[DFT (r2SCAN)] tetragonal ScZrAs₂ [P4/mmm]: plasma energy ħω_p = 4.89 eV, √⟨v_F²⟩ = 7.17 ×10⁵ m/s, figure of merit ρ_0λ = 15.1 ×10⁻¹⁶ Ω m², minimum plasma energy ħω_p = 4.76 eV, largest principal value of ω_p = 5.14 eV, product of resistivity and electron mean free path along the most favourable axis = 13.8 ×10⁻¹⁶ Ω m²
[DFT (r2SCAN)] SrCa3Cu [Pm-3m]: plasma energy ħω_p = 3.18 eV, √⟨v_F²⟩ = 5.29 ×10⁵ m/s, figure of merit ρ_0λ = 27.8 ×10⁻¹⁶ Ω m², current spin polarization = 28 %